Simulation summary

Fe3NiAs2 in Pm, No. 6 by r2SCAN meta-GGA => volume 13.6 Å³/atom